monoclinic Ga$_{16}$Ni$_{7}$S$_{32}$Se in C2/m, (001) surface plane
functional: r²SCAN+rVV10
ionisation energy: 4.39 eV

hexagonal CuN$_{3}$Zr$_{2}$ in P6$_{3}$/mmc, (10$\bar{1}$0) surface plane
functional: DFT (r2SCAN)
ionisation energy: 4.21 eV

CsAlGeO4 in Pna21, (100) surface
functional: DFT (r2SCAN)
ionisation energy: 5.70 eV

BaCdH4 in Pnma, (210) surface
functional: DFT (r2SCAN)
ionisation energy: 5.74 eV

monoclinic Ca$_{2}$HfNiO$_{6}$ in P2$_{1}$/c, (11$\bar{2}$) surface plane, spin polarisation off
functional: DFT (r2SCAN)
ionisation energy: 5.87 eV

wurtzite-derived zinc titanium nitride, (110) surface plane
functional: r²SCAN+rVV10
ionisation energy: 4.93 eV

TiSi2O6 in C2/c, (112) surface
functional: DFT (r2SCAN)
ionisation energy: 7.88 eV

monoclinic tungstia in P2$_{1}$/c, (001) surface plane
functional: r²SCAN+U+rVV10
ionisation energy: 8.32 eV

Y4In2Se7 in P21/m, (001) surface
functional: DFT (r2SCAN)
ionisation energy: 5.71 eV

CuGa3O5 in P-6m2, (11-20) surface
functional: r²SCAN+U+rVV10
ionisation energy: 5.41 eV

β-divanadium pentoxide, (001) surface plane
functional: r²SCAN+rVV10
ionisation energy: 9.09 eV

orthorhombic disilicon dinitride oxide in Pbcn, (110) surface plane
functional: DFT (r2SCAN)
ionisation energy: 6.92 eV

monoclinic Se$_{2}$SnSr in P2$_{1}$/c, (010) surface plane
functional: r²SCAN+rVV10
ionisation energy: 4.10 eV

praseodymium copper sulfide PrCuS2 in #14, (102) slab
functional: DFT (r2SCAN)
remark: 4f levels left out
ionisation energy: 4.58 eV

rhombohedral AlGeSe$_{3}$ in R$\bar{3}$, (0001) surface plane
functional: r²SCAN+rVV10
ionisation energy: 6.06 eV

tetragonal As$_{2}$GaLiZn in P$\bar{4}$m2, (112) surface plane
functional: r²SCAN+rVV10
ionisation energy: 4.45 eV